crystal, space group, case, functional, remark, result
Co, P63/mmc, "in biaxial tension in (0001), equal strains in the plane, free along its normal", DFT (PBEsol), -, in-plane normal stress component parallel to [2-1-10] at the stress maximum (positive if tensile) 28.1 GPa; in-plane normal stress perpendicular to [2-1-10] at maximum stress (tension positive) 28.1 GPa; minimum Co–Co distance at maximum stress among atoms that are neighbors in the unstrained crystal 2.43 Å; d_max(Co–Co) at peak stress over the neighbour pairs of the undeformed lattice 2.75 Å
orthorhombic NiSi, "Pnma, #62", "MnP-type structure, axes b < a < c, in uniaxial strain normal to (001), lateral lattice held", DFT (r2SCAN), -, separation of the neighboring nickel atoms pulled apart most under tensile loading to 0% strain 2.686 Å; separation of the neighboring nickel atoms pulled apart most under tensile loading to 1.2% strain 2.719 Å; separation of the neighboring nickel atoms pulled apart most under tensile loading to 3% strain 2.765 Å; separation of the neighboring nickel atoms pulled apart most under tensile loading to 6% strain 2.852 Å; separation of the neighboring nickel atoms pulled apart most under tensile loading to 9% strain 2.958 Å
monoclinic ZnGaInO4, "P2/m, #10", "pair made of an O interstitial and Hf incorporated on the In sublattice (O_i–Hf_In), with its cations ordered, on the In site with 6 O neighbours at a mean 2.19 Å, net spin 1 μB at charge +2 and 0 μB at charge +1", hybrid DFT (HSE06), -, (+2/+1) defect level above the top of the valence band 0.53 eV; (+2/+1) defect level below the bottom of the conduction band 2.49 eV
CaMgSi2O6 glass, -, one H2O molecule, PBE0-D3(BJ) on r2SCAN+rVV10 geometries, "not checked against measurements; a learned potential made the glass; for the intact gas, which may also react with the glass", "energy of solution at the energetically preferred site (w.r.t. the free gas, negative means bound, median of 5 model cells) -1.18 eV"